Crystal & System & Functional & Remark & lg of the substrate-to-substrate uptake rate ratio, Ru(0001) divided by SiOCH, T = 150 °C & lg of the substrate-to-substrate uptake rate ratio, Ru(0001) divided by SiOCH, T = 250 °C & lg of the substrate-to-substrate uptake rate ratio, Ru(0001) divided by SiOCH, T = 350 °C \\
\hline
bare Ru(0001) versus methylated amorphous SiO2 (a model of SiOCH), with 2.8 Si-CH3 and 1.4 OH per nm² & initial uptake of (ethylcyclopentadienyl)(pyrrolyl)ruthenium after the inhibitor bis(dimethylamino)dimethylsilane (100 Pa; a full layer wherever it stays), precursor at 10 Pa & transition-state theory on optB88-vdW//r²SCAN+rVV10 (no better than guessing on published processes) & r2SCAN+rVV10 missed its lab check on sticking probabilities; first steps on ideal surfaces, not a film's selectivity; one patch of a glass that a learned potential made; the slab may have a lower form; this approach missed its lab check on selectivity; uptake on Ru(0001) may be too high; uptake on SiOCH is rough & -0.6 & -1.5 & -1.8 \\